First-principles data

Ti substituting for Cu at the Σ5 (310)[001] symmetric tilt grain boundary in θ-CuAl2 (one solute atom per 0.91 nm²) was studied in r2SCAN meta-GGA (remark: not checked against measurements; a lower, rearranged form isn't counted), where its lowest segregation energy, referenced to a substitutional site in bulk CuAl$_{2}$ (negative values favour segregation) equals -0.47 eV.